Formula; Space group; Case; Theory; Remark; Result
GaPtZr; P-62m; -; RPBE; "not checked against measurements; the lattice has imaginary phonons at 295 K in one or more functionals"; "specific Sharvin conductance, (0001) plane 0.513 ×10¹⁵ S/m²; specific Sharvin conductance, (10-10) plane 0.0695 ×10¹⁵ S/m²; specific Sharvin conductance, (11-20) plane 0.0690 ×10¹⁵ S/m²; specific Sharvin conductance, (10-11) plane 0.444 ×10¹⁵ S/m²; direction-averaged specific Sharvin conductance 0.263 ×10¹⁵ S/m²"
Ag2Ca; Imma; -; TASK; not checked against measurements; "specific Sharvin conductance, (111) plane 0.522 ×10¹⁵ S/m²; direction-averaged specific Sharvin conductance 0.489 ×10¹⁵ S/m²"
Rh3Li; Imm2; -; GGA-PBEsol; not checked against measurements; "specific Sharvin conductance, (111) plane 1.30 ×10¹⁵ S/m²; direction-averaged specific Sharvin conductance 1.15 ×10¹⁵ S/m²"
Pd2Lu7Te2; Imm2; r²SCAN meta-GGA geometry, axes labelled b, c, a from longest to shortest; LAK; -; "specific Sharvin conductance, (001) plane 0.136 ×10¹⁵ S/m²; specific Sharvin conductance, (100) plane 0.459 ×10¹⁵ S/m²; specific Sharvin conductance, (010) plane 0.105 ×10¹⁵ S/m²; specific Sharvin conductance, (110) plane 0.445 ×10¹⁵ S/m²; specific Sharvin conductance, (101) plane 0.426 ×10¹⁵ S/m²; specific Sharvin conductance, (011) plane 0.132 ×10¹⁵ S/m²"
OsHfP; P-62m; -; LAK; "not checked against measurements; the lattice has imaginary phonons at 295 K in one or more functionals"; "specific Sharvin conductance, (0001) plane 0.682 ×10¹⁵ S/m²; specific Sharvin conductance, (10-10) plane 0.296 ×10¹⁵ S/m²; specific Sharvin conductance, (11-20) plane 0.294 ×10¹⁵ S/m²; specific Sharvin conductance, (10-11) plane 0.594 ×10¹⁵ S/m²; direction-averaged specific Sharvin conductance 0.459 ×10¹⁵ S/m²"
GaPtSc; Pnma; -; RPBE; not checked against measurements; "specific Sharvin conductance, (111) plane 0.561 ×10¹⁵ S/m²; direction-averaged specific Sharvin conductance 0.537 ×10¹⁵ S/m²"